First-principles data

Calculations on the aqueous-phase TS2 for Si-C bond dissociation of the organosilicate low-k dielectric cluster Si(OH)₃-CH₃ by HF₂⁻ (1 further explicit water, etchant at 1 mol/L, associative path; at this point: Si-C breaks and H transfer) with B3LYP-D4/C-PCM yield a Si-C distance (bond to the leaving group) of 2.247 Å and a magnitude of the imaginary frequency of 1037 cm-1.

Calculations on the formation of CH₃SiHClSi(CH₃)₂CH₃ from Si(CH₃)₄ and SiHCl via gas-phase insertion with ωB97X-D3(BJ) yield a Si-C distance (broken bond, in the product) of 3.53 Å, a Si-C Mayer bond order (broken bond, in the product) of 0.00, a Si-Si distance (new bond in the product) of 2.33 Å, a Si-Si Mayer bond order (new bond in the product) of 0.90, a Si-C distance (new bond in the product) of 1.87 Å and a Si-C Mayer bond order (new bond in the product) of 1.13.

Calculations on the transition state of the gas-phase ligand exchange Ru(CH2CHCH2)2(cod) + Si2H6 → RuH(CH2CHCH2)(cod) + CH2CHCH2SiH2SiH3 (singlet path; cod: 1,5-cyclooctadiene) with ωB97X-D3(BJ) yield a Si-C distance (forming bond) of 2.13 Å and a Si-C Mayer bond order (forming bond) of 0.62.

With B3LYP-D4/C-PCM, we obtain for the second transition state in the aqueous oxidation of the Si-C bond of SiF3-CH2SiH3 (a cluster model of SiC or SiCO) by H2O2 with F⁻ (3 further explicit waters, etchant at 1 mol/L, its parts already together, multistep oxidation; at this point: Si-O forms and 2 H transfers) a Si-C distance (bond to the leaving group) of 1.922 Å, a magnitude of the imaginary frequency of 641 cm-1, a Si-O distance (forming bond) of 1.880 Å and an angle between the forming bond and the bond to the leaving group of 87 degrees.

With B3LYP-D4/C-PCM, we obtain for the second transition state of aqueous H₃PO₄ etching of the Si–C bond in Si(OH)F₂–CH₃ (cluster model of low-k SiCOH) (3 further explicit waters, etchant at 1 mol/L, associative path; at this point: Si-C breaks and 2 H transfers) a Si-C distance (bond to the leaving group) of 2.024 Å and a magnitude of the imaginary frequency of 1224 cm-1.

With ωB97X-D3(BJ), we obtain for the pre-reactive complex for gas-phase ligand exchange between Nb(CH₃)₃Cl₂ and SiH₃N(CH₃)₂ to give Nb(N(CH₃)₂)(CH₃)₂Cl₂ and SiH₃CH₃ (singlet) a Si-C distance (bond that the reaction forms) of 3.86 Å and a Si-C Mayer bond order (bond that the reaction forms) of 0.00.

Calculations on the first transition state in the aqueous cleavage of the Si-C bond of SiF3-CH2Si(OH)3 (a cluster model of SiC or SiCO) by OH⁻ (3 further explicit waters, etchant at 1 mol/L, associative path; at this point: 2 Si-O bonds form and H transfer) with B3LYP-D4/C-PCM yield a Si-C distance (bond to the leaving group) of 1.873 Å and a magnitude of the imaginary frequency of 101 cm-1.